r2SCAN run on Mg2CoRh5B2 (P4/mbm) finished: magnetisation = 0.30 T, spin polarisation at Fermi level = -26 %
r2SCAN+U run on RbMgPuBr6 (P-31c) finished: magnetisation = 0.17 T
r2SCAN+rVV10 run on Mn2CrVTe6 (R3) finished: magnetisation = 0.60 T, spin polarisation at Fermi level = 91 %
r2SCAN+U run on Sr7CaMnFe7O24 (R3m) finished: magnetisation = 0.80 T, spin polarisation at Fermi level = 72 %
r2SCAN run on LiEuTiO4 (Pbcm) finished: magnetisation = 0.86 T
r2SCAN+rVV10 run on Ni2Te2BrCl (Pmm2) finished: magnetisation = 0.009 T, spin polarisation at Fermi level = 3 %
r2SCAN+rVV10 run on CsLiOsCl6 (P312) finished: magnetisation = 0.087 T
r2SCAN run on CsCl-type PuRu (Pm-3m) finished: magnetisation = 1.28 T, spin polarisation at Fermi level = 65 %